Computed values

[r²SCAN+rVV10] FeCoGaSi (F-43m): density of states within about 0.4 eV of the Fermi energy = 0.563 states/eV per atom
[DFT-PBEsol] Ni2AlP (P21/c) (remark: without LO-TO splitting): top zone-centre optical mode = 417 cm^-1
[DFT-r2SCAN] MnCo2Bi3S6 (C2/m, No. 12): magnetization M = 0.34 μB per atom
[r²SCAN+SOC] Sc2V2O7 (C2/m), (010) surface, 4.4 Å film (remark: doubtful: it includes the strain energy of another functional's geometry): specific surface energy = 1.56 J m⁻²
[r²SCAN+rVV10] MnWO4 (Cmcm, No. 63), neutral O interstitial, simulation box of 36 atoms (remark: not the ground state): net spin magnetisation per cell = 28 μ_B, maximum local spin moment = 4.320 μ_B
[DFT-HSE06] MoZn3 (Pm-3m, No. 221), neutral Zn vacancy, simulation box of 32 atoms: density of states within about 0.4 eV of the Fermi energy = 0.203 states/eV per atom
[DFT-r2SCAN] β′-MoO3: calculated widest DOS gap near the Fermi level EF = 1.950 eV, calculated gap between the highest occupied and lowest unoccupied levels = 1.950 eV [measured: MoO3 (Pnma): optical gap 3.05 eV (direct edge, optical spectra)]
[PBEsol+DMFT] TiCl2, substitutional Sc impurity at the Ti site in a sheet, site fraction 1/12: highest long-lived on-site d-electron moment in the paramagnetic (PM) phase = 0.254 μ_B, maximum instantaneous local moment of a d shell = 1.571 μ_B
[HISS] Fe7Al2 (P-3m1, No. 164), neutral Fe vacancy (next to 4 Al and 10 Fe), simulation box of 36 atoms: density of states within about 0.4 eV of the Fermi energy = 0.274 states/eV per atom, spin polarization near the Fermi level = -12.61 %, net spin magnetisation per cell = 72.77 μ_B, maximum local spin moment = 3.053 μ_B
[WC] Zr2Pt2GaBi (I-42d, No. 122) (remark: doubtful: it includes the strain energy of another functional's geometry): formation energy from the elements = -0.89 eV/atom
[DFT-PBEsol] Ni8N (Fm-3m, No. 225), (111) surface plane, film thickness 8.2 Å: magnetization M = 0.30 μB per atom
[DFT-PBEsol] KNaCu2Te2 (P-3m1, No. 164): softest optical mode frequency at q = 0 (negative if unstable) = 40.85 cm^-1
[HSE06+D3(BJ)] AuInTe2 (Pbcn), neutral Te-on-Au antisite, 32-atom cell: calculated gap between the highest occupied and lowest unoccupied levels = 0.000 eV
[DFT-HSE06] TiTaZnC, (11-20) film, about 9 Å thick (on the ordered crystal's own axes), with Al for the outermost Ti: vacuum work function = 4.07 eV
[Stillinger-Weber (force field)] Cd3Hg2Se2Te3 (Cm, No. 8) (remark: without LO-TO splitting): top zone-centre optical mode = 228 cm^-1
[MS-PBEl] Sc4SiSe3 (I4/mmm, No. 139), neutral antisite Si on the Se sublattice (site 2 of 2), 32-atom supercell, elemental reference states (remark: doubtful: it includes the strain energy of another functional's geometry): E_f = 1.70 eV